DFT results

r2SCAN meta-GGA run on InGaZnO4 quenched into the amorphous state at 270 K ps⁻¹, Ga atom (bonded to 4 O; to 5 O without the defect; 2.35 Å from the defect) at an O vacancy holding one H (charge +1; as H on metal; the missing O was bonded to 2 In and 2 Ga; nearest metals Ga at 1.8 Å, In at 2.1 Å, Ga at 2.3 Å, In at 2.5 Å and In at 3.6 Å) (remark: such values missed their lab check; a learned potential made the glass) finished: quadrupole coupling C_Q of ⁷¹Ga = -13.9 MHz, field-gradient asymmetry η = 0.59